DFT results

Calculations on RbTlIn2I4 (P2/m) with HSE06 hybrid DFT (remark: doubtful) yield a mean electron effective mass of 0.34 electron masses.
With DFT-LDA, we obtain for ZnBaSe2 (P42/m, tetragonal) a mean electron effective mass of 0.28 electron masses.
With DFT (PBEsol), we obtain for Cu2PbO2 (I41/amd, tetragonal) a mean electron effective mass of 0.34 electron masses.
With r2SCAN meta-GGA, we obtain for CaLaAgTe3 (P21/m) a mean electron effective mass of 0.42 electron masses.
With r2SCAN meta-GGA, we obtain for a sheet of Tl2HfSe3 (P21/m) (1 layer) a mean electron effective mass of 0.55 electron masses.
With DFT (PBEsol), we obtain for AlCuSSe (Cc, monoclinic) a mean electron effective mass of 0.16 electron masses.
Calculations on BiLa2SbO8 (C2, monoclinic) with rSCAN yield a mean electron effective mass of 0.54 electron masses.
With r2SCAN+D3(BJ), we obtain for BiAs2SbSe2Te4 (Pm, monoclinic) a mean electron effective mass of 0.34 electron masses.
With r2SCAN meta-GGA, we obtain for RbCs3Ge2Cl6Br2 (Amm2, orthorhombic) a mean electron effective mass of 0.27 electron masses.
With r2SCAN meta-GGA, we obtain for AlZnAgTe3 (P1, triclinic) a mean electron effective mass of 0.14 electron masses.
With BEEF-vdW, we obtain for Ag2SrTeS (Cmcm, orthorhombic) a mean electron effective mass of 0.13 electron masses.
Calculations on Li2Cs2SiO4 (P-1, triclinic) with r2SCAN meta-GGA yield a mean electron effective mass of 0.52 electron masses.